Calculated properties

With HSE06 on r2SCAN geometries, we obtain for an O atom (bonded to 1 In, 1 Ga and 1 Zn; 2.93 Å from the defect) at interstitial H (charge -1; as H on metal; nearest metals In at 1.9 Å, In at 2.0 Å, Zn at 3.3 Å, Zn at 3.3 Å and Ga at 3.3 Å) in amorphous InGaZnO4 (remark: such values missed their lab check; a learned potential made the glass; usually not the lowest form at this charge) a ¹⁷O quadrupole coupling C_Q (eQV_zz/h) of 5.48 MHz.